When the (110) surface of AuCsHg in #62 is calculated with r2SCAN, the surface energy is 0.19 J/m2.
We ran r2SCAN on the (011) surface of VO (vanadium(II) oxide) in #57 (remark: may be polar) and found that its surface energy is 1.87 J/m2.